HSE06@PBE run on InAlAsP (Cm) finished: theoretical VBM–CBM gap = 1.81 eV
DFT (r2SCAN) run on rock-salt zinc(II) oxide finished: theoretical VBM–CBM gap = 1.53 eV; vs observed: ZnO (P63mc): band gap = 3.4 eV (0 K)
revPBE run on InGaNAs(112̄0) surface (P3m1), slab thickness = 5.6 Å finished: theoretical VBM–CBM gap = 0.29 eV
DFT (LDA) run on Mg2SnGeN4 (Pc) finished: theoretical VBM–CBM gap = 1.89 eV
HSE06@PBE run on Al₂GeSiO₇(010) surface (Cm), slab thickness = 11.8 Å finished: theoretical VBM–CBM gap = 4.78 eV
HSE06@PBE run on K₃TaNb₂O₉ (Amm2) finished: theoretical VBM–CBM gap = 3.89 eV
DFT (PBE) run on AgCoAlO₃ (Imm2) (remark: not the ground state) finished: theoretical VBM–CBM gap = 0.00 eV
GLLB-SC run on 1T-HfSe2 (P-3m1), sheet, 5 layers finished: theoretical VBM–CBM gap = 1.01 eV; vs observed: HfSe2 (P-3m1): band gap = 1.13 eV (n-type)
DFT (r2SCAN) run on CdI2-type magnesium diiodide, two-dimensional structure, layer count 1 finished: theoretical VBM–CBM gap = 4.26 eV
HSE06@PBE run on MgSiN₂ (magnesium silicon nitride) (P3m1), (112̄0) surface, slab thickness = 9.3 Å finished: theoretical VBM–CBM gap = 3.05 eV; vs observed: bulk MgSiN2 (Pna21): band gap = 5.6 eV (X-ray emission and absorption)
GW (G₀W₀@PBE) run on AlGaCl6 (C2) finished: theoretical VBM–CBM gap = 6.21 eV
DFT (r2SCAN) run on quartz (silicon dioxide) (P3₂21) finished: theoretical VBM–CBM gap = 6.31 eV; vs observed: band gap = 9.0 eV (quartz, approximate)